DFT results

- C12H13ClN2O4 in P21, No. 4: r2SCAN with spin–orbit coupling valence spin splitting 0.00 meV, conduction spin splitting 0.00 meV
- PbRhIO6 in P312, No. 149: r2SCAN with spin–orbit coupling valence spin splitting 170 meV, conduction spin splitting 380 meV